r2SCAN with half a core hole predicts that an O atom (neighbours Ga at 1.86 Å (which has 5 O), Ga at 1.87 Å (4 O), Ga at 1.90 Å (5 O); 3.82 Å from the defect) at an O vacancy (charge 0; the missing O was bonded to 3 Ga; nearest metals Ga at 1.5 Å, Ga at 1.8 Å, Ga at 2.1 Å, Ga at 3.2 Å and Ga at 3.5 Å) in a-InGaO (In:Ga = 1:5) (broadening width 1 eV, energies corrected to reproduce the experimental peak in ZnO) (remark: such values missed their lab check; a learned potential made the glass) has an O K-edge onset energy (σ = 0.25 Mb) of 533.01 eV, a normalized first moment of the O K-edge XAS spectrum over 528–548 eV of 539.34 eV, a 1st peak energy in O K-XANES (of 4 peaks) of 535.9 eV, an O K-edge absorption peak energy (2nd of 4 peaks) of 537.6 eV, an E_peak (O K-edge absorption, peak 3 of 4) of 540.7 eV and an O K-edge XAS peak position (4th of 4 peaks) of 545.0 eV.

r2SCAN with a full core hole gives an O atom (neighbours In at 2.06 Å (which has 5 O), In at 2.09 Å (5 O), In at 2.13 Å (5 O)) in a-InZnO (In:Zn = 2:1) (undefected host, quenched structure no. 8, broadening width 1 eV, energies corrected to reproduce the experimental peak in ZnO) (remark: such values missed their lab check; a learned potential made the glass) an O K-edge onset energy (σ = 0.25 Mb) of 531.50 eV, a normalized first moment of the O K-edge XAS spectrum over 528–548 eV of 538.02 eV, a 1st peak energy in O K-XANES (of 3 peaks) of 532.8 eV, an O K-edge absorption peak energy (2nd of 3 peaks) of 535.1 eV and an E_peak (O K-edge absorption, peak 3 of 3) of 536.7 eV.

LAK with a full core hole on r2SCAN geometries predicts that an O atom (neighbours Ga at 1.85 Å (which has 4 O), In at 2.11 Å (5 O), In at 2.12 Å (6 O)) in InGaZnO₄ in a low-density amorphous state at 4.75 g/cm³ (undefected host, quenched structure no. 8, broadening width 1 eV, energies corrected to reproduce the experimental peak in ZnO) (remark: such values missed their lab check; a learned potential made the glass) has an O K-edge onset energy (σ = 0.25 Mb) of 531.70 eV, a normalized first moment of the O K-edge XAS spectrum over 528–548 eV of 538.47 eV, a 1st peak energy in O K-XANES (of 3 peaks) of 533.6 eV, an O K-edge absorption peak energy (2nd of 3 peaks) of 535.9 eV and an E_peak (O K-edge absorption, peak 3 of 3) of 542.0 eV.

r2SCAN with half a core hole predicts that an O atom (neighbours In at 2.07 Å (which has 6 O), In at 2.07 Å (6 O), In at 2.15 Å (6 O)) in a-InZnO (In:Zn = 5:1) (undefected host, quenched structure no. 2, broadening width 1 eV, energies corrected to reproduce the experimental peak in ZnO) (remark: such values missed their lab check; a learned potential made the glass) has an O K-edge onset energy (σ = 0.25 Mb) of 531.35 eV, a normalized first moment of the O K-edge XAS spectrum over 528–548 eV of 538.09 eV, a 1st peak energy in O K-XANES (of 4 peaks) of 534.0 eV, an O K-edge absorption peak energy (2nd of 4 peaks) of 537.5 eV, an E_peak (O K-edge absorption, peak 3 of 4) of 543.0 eV and an O K-edge XAS peak position (4th of 4 peaks) of 545.8 eV.

r2SCAN with half a core hole predicts that the mean spectrum of 8 random O atoms in a-InGaO (In:Ga = 1:2) (undefected host, quenched structure no. 3, broadening width 1 eV, energies corrected to reproduce the experimental peak in ZnO) (remark: such values missed their lab check; a learned potential made the glass) has an O K-edge onset energy (σ = 0.25 Mb) of 531.86 eV, a normalized first moment of the O K-edge XAS spectrum over 528–548 eV of 538.96 eV and an O K-edge absorption peak energy (single peak) of 537.7 eV.

r2SCAN with half a core hole gives an O atom (neighbours Zn at 1.95 Å (which has 4 O), In at 2.09 Å (6 O), Zn at 2.18 Å (5 O), In at 2.19 Å (5 O)) in a-InZnO (In:Zn = 1:2) (undefected host, quenched structure no. 4, broadening width 1 eV, energies corrected to reproduce the experimental peak in ZnO) (remark: such values missed their lab check; a learned potential made the glass) an O K-edge onset energy (σ = 0.25 Mb) of 531.33 eV, a normalized first moment of the O K-edge XAS spectrum over 528–548 eV of 538.75 eV, a 1st peak energy in O K-XANES (of 3 peaks) of 533.4 eV, an O K-edge absorption peak energy (2nd of 3 peaks) of 536.0 eV and an E_peak (O K-edge absorption, peak 3 of 3) of 546.1 eV.

r2SCAN with a full core hole predicts that a hydroxyl's O at interstitial H (charge +1) in amorphous InGaZnO_x (In/Ga/Zn molar ratio 1/4/1) (remark: such values missed their lab check; a learned potential made the glass; some sites include a lasting rearrangement of the glass) has a mean of 32 site-resolved O K-edge NEXAFS onsets (threshold of 0.25 Mb, spectra broadened by 1 eV and calibrated to the experimental peak of ZnO) of 533.79 eV, a minimum O K-edge absorption onset over 32 sites (cross-section threshold 0.25 Mb, 1 eV broadening, calibrated to the measured ZnO peak) of 532.87 eV, a highest site-resolved O K-edge NEXAFS onset (32 sites, threshold of 0.25 Mb, spectra broadened by 1 eV and calibrated to the experimental peak of ZnO) of 534.38 eV, an O K-edge onset std. dev. (1σ, 32 sites) of 0.31 eV, an O K-edge XAS onset energy averaged over the 7 sites coordinated by 2 Ga (at a cross section of 0.25 Mb, broadened by 1 eV, aligned to the experimental ZnO peak) of 533.97 eV and a photon energy at which the O K-edge cross-section first reaches 0.25 Mb, averaged over the 6 sites bonded to 1 Ga and 1 Zn (1 eV broadening, calibrated to the measured ZnO peak) of 533.90 eV.

r2SCAN with half a core hole gives an O atom (neighbours Zn at 1.90 Å (which has 4 O), Zn at 1.92 Å (4 O), Zn at 1.96 Å (4 O), In at 2.22 Å (5 O)) in a-InZnO (In:Zn = 1:5) (undefected host, quenched structure no. 1, broadening width 1 eV, energies corrected to reproduce the experimental peak in ZnO) (remark: such values missed their lab check; a learned potential made the glass) an O K-edge onset energy (σ = 0.25 Mb) of 532.21 eV, a normalized first moment of the O K-edge XAS spectrum over 528–548 eV of 538.82 eV, a 1st peak energy in O K-XANES (of 3 peaks) of 534.5 eV, an O K-edge absorption peak energy (2nd of 3 peaks) of 537.8 eV and an E_peak (O K-edge absorption, peak 3 of 3) of 545.6 eV.